{"compound": "NbRh8", "space_group": "I4/mmm", "system": "(100) surface, 8.1 Å film", "method": "HISS", "remark": "doubtful: it includes the strain energy of another functional's geometry", "specific surface energy [J/m2]": 2.69}
{"compound": "Sr7CaSb2As2", "space_group": "Immm", "system": "near configuration", "method": "r2SCAN+SOC", "remark": "doubtful: it includes the strain energy of another functional's geometry", "pair binding energy (negative = bound) [eV]": -0.021}
{"compound": "HfMnO4", "space_group": "P2/c", "method": "DFT (PBEsol)", "remark": "not the ground state", "magnetization M [Bohr magnetons per atom]": 0.50}
{"compound": "Zr4NbPd3(110) surface", "space_group": "P4/mmm", "system": "9.6-Å-thick slab", "method": "HSEsol", "workfunction [eV]": 4.02}